DFT results

compound, symmetry, system, observed, method, remark, result
Pt3Au, Pm-3m, -, -, EAM (force field), -, elastic Debye temperature 203.9 K
Pd, -, "substitutional Pt impurity, substituted fraction x = 1/27", -, DFT (PBE), doubtful: it includes the strain energy of another functional's geometry, substitution energy -0.1 eV
fluorite-type SrF2, -, -, formation enthalpy = -1216.3 kJ/mol (298 K), DFT (PBE), doubtful: it includes the strain energy of another functional's geometry, formation energy -3.9 eV per atom
intermetallic TaNi2, -, "(110) slab, ca. 11 Å thick", -, DFT (r2SCAN), -, work function 4.8 eV
cubic AlP, -, -, "formation enthalpy = -164.4 kJ/mol, or -0.8519 eV/atom (cubic, 298 K)", r2SCAN+rVV10, -, formation energy -0.7 eV per atom
Rb4TiSe4, P-43m, "neutral Rb interstitial, 36-atom cell", -, hybrid DFT (HSE06), -, theoretical widest gap near the Fermi level 1.763 eV; theoretical gap between filled and empty levels 0.628 eV; net spin moment of the cell 1 μB; largest spin moment on one atom 0.217 μB
rhombohedral RbKH2 (rubidium potassium hydride), R-3m, -, -, HSEsol, -, theoretical widest gap near the Fermi level 4.050 eV; theoretical gap between filled and empty levels 4.050 eV
triclinic Mg2SiGeO6, P1, -, -, HSE06@PBE, -, theoretical band gap 2.4 eV